Band gap: calculated and measured

CeCo12B6 (R-3m): calculated: r²SCAN 0.00 eV | expt.: 0 eV (a metal, no gap)
HfNCl (R-3m): calculated: optB88-vdW 2.09 eV; HSE 3.22 eV; GGA-PBE 2.21 eV; GGA-PBEsol 2.18 eV; GW (G0W0 from r2SCAN) 3.57 eV; r2SCAN+rVV10 2.48 eV; r²SCAN 2.54 eV; optB86b-vdW 2.16 eV | expt.: 3.5 eV (β, indirect, approximate)
cubic SnTe: calculated: HSE06, corrected for spin-orbit coupling 0.00 eV; vdW-DF-cx 0.00 eV; GGA-PBE 0.00 eV; PBE0 0.87 eV; r²SCAN 0.13 eV; HLE17, on the r2SCAN+rVV10 structure 0.58 eV; HSE06+D3 0.00 eV; GGA-PBEsol 0.00 eV | expt.: 0.3 eV (rock-salt, 0 K, direct); 0.18 eV (NaCl type, at L)
A15 Mo3Pt: calculated: PBEsol+DMFT 0.00 eV; HSE 0.00 eV; LDA 0.00 eV; MS2 0.00 eV; TPSS 0.00 eV; GGA-PBEsol 0.00 eV; WC 0.00 eV; r²SCAN 0.00 eV | expt.: 0 eV (A15, a metal, no gap)